{"compound": "CrS", "space_group": "P63/mmc", "method": "DFT (r2SCAN)", "density [g/cm³]": 4.37, "energy above competing phases [meV/atom]": 27, "cohesive energy [eV/atom]": 4.09, "states at Fermi level [per eV per atom]": 0.41, "lab value": "density = 4.85 g/cm³ (hexagonal); CrS (phase not stated): cohesive energy = 824 kJ/mol (heats of formation)"}